{"formula": "tetragonal SnO(001) on an orthorhombic MoO3(100) substrate", "xc": "r²SCAN+rVV10", "work of separation per unit area [J/m2]": 0.635, "shortest nearest-neighbour distance across the interface [angstrom]": 3.08, "interface dipole [eV]": -2.43}